Calculated properties

Compound  Symmetry  System  Method  Result
ZrHfNiSi3  Amm2  -  r2SCAN+rVV10  density of states within about 0.2 eV of the Fermi level 0.545 states/eV per atom
Lu2AsBi  R-3m  -  r2SCAN+SOC  density of states within about 0.2 eV of the Fermi level 0.155 states/eV per atom; mean Fermi velocity 7.003 10⁵ m/s
YCu4Ga  Cmmm  -  sX-LDA  density of states within about 0.2 eV of the Fermi level 0.341 states/eV per atom
WMoRu3Ir3  Amm2  -  HSE06  density of states within about 0.2 eV of the Fermi level 0.313 states/eV per atom
TiMoSi3C5  P3m1  -1% biaxial strain in the (0001) plane  LDA+SOC  density of states within about 0.2 eV of the Fermi level 0.322 states/eV per atom
BePb4S5  R-3m  -  r2SCAN  density of states within about 0.2 eV of the Fermi level 0.016 states/eV per atom
MgLaZn2Cd  I-4m2  -  TM  density of states within about 0.2 eV of the Fermi level 0.790 states/eV per atom
Ba2Ta2Se2OF2  I4/mmm  -  r2SCAN  density of states within about 0.2 eV of the Fermi level 0.344 states/eV per atom
SrPtSn2Si  I4mm  fixed BaPtSn2Si cell  HISS  density of states within about 0.2 eV of the Fermi level 0.222 states/eV per atom
NiCo2Pt  P4/mmm  -  mBEEF  density of states within about 0.2 eV of the Fermi level 0.698 states/eV per atom; mean Fermi velocity 3.825 10⁵ m/s; spin polarisation near the Fermi level -62.84 %; largest spin moment on one atom 2.086 μB
Ag8Al  I4/mmm  -1.5% biaxial strain in the (110) plane  HISS  density of states within about 0.2 eV of the Fermi level 0.225 states/eV per atom; energy relative to the unstrained cell 2.482 meV/atom; mean in-plane stress, positive in tension -1.532 GPa
AuPd2Sn  P4/mmm  fixed AuAg2Sn cell  r2SCAN  density of states within about 0.2 eV of the Fermi level 0.468 states/eV per atom; mean Fermi velocity 5.681 10⁵ m/s; Drude plasma energy (mean over directions) 5.308 eV; Drude plasma energy (in the basal plane) 4.783 eV; Drude plasma energy (along c) 6.227 eV; resistivity times mean free path, ρλ (mean over directions) 12.24 10⁻¹⁶ Ω m²
ZrRuRhGa  F-43m  under +2.25% shear between [110] and [001]  SCAN  density of states within about 0.2 eV of the Fermi level 0.082 states/eV per atom
VPt  P4/mmm  +2% biaxial strain in the (001) plane  r2SCAN-L  density of states within about 0.2 eV of the Fermi level 0.852 states/eV per atom; mean Fermi velocity 3.797 10⁵ m/s; energy relative to the unstrained cell 15.60 meV/atom; mean in-plane stress, positive in tension 8.161 GPa
MoN  P63/mmc  (11-20)-plane biaxial strain: +1.2%  MS-PBEl  density of states within about 0.2 eV of the Fermi level 0.362 states/eV per atom; energy relative to the unstrained cell 6.392 meV/atom; mean in-plane stress, positive in tension 8.930 GPa
Ga2NAs  R3m  under 3 GPa  HISS  density of states within about 0.2 eV of the Fermi level 0.071 states/eV per atom
NbNi2In  Fm-3m  -  HSE06  density of states within about 0.2 eV of the Fermi level 0.376 states/eV per atom; mean Fermi velocity 5.038 10⁵ m/s
WCu3  P63/mmc  -  r2SCAN  density of states within about 0.2 eV of the Fermi level 0.623 states/eV per atom
AgTaSe3  Cmcm  -  HSEsol  density of states within about 0.2 eV of the Fermi level 0.020 states/eV per atom
Mo3V  Cmcm  -  PBEsol  density of states within about 0.2 eV of the Fermi level 0.558 states/eV per atom; shear modulus (Hill average) 111.8 GPa; Young's modulus (Hill average) 293.5 GPa; Poisson's ratio (Hill average) 0.312; longitudinal speed of sound in a polycrystal 6.547 km/s; transverse speed of sound in a polycrystal 3.421 km/s
Ti2NbAu  Fm-3m  -  WC+SOC  density of states within about 0.2 eV of the Fermi level 0.704 states/eV per atom; mean Fermi velocity 2.562 10⁵ m/s
Sc2ZrGaO  P4/mmm  -  r2SCAN+D3(BJ)-ATM  density of states within about 0.2 eV of the Fermi level 0.672 states/eV per atom
CoNi3Al2  P2/m  -  PBEsol  density of states within about 0.2 eV of the Fermi level 0.826 states/eV per atom; spin polarisation near the Fermi level -34.10 %; largest spin moment on one atom 1.362 μB
Nb4TiMo  P-3m1  -  AM05  density of states within about 0.2 eV of the Fermi level 1.314 states/eV per atom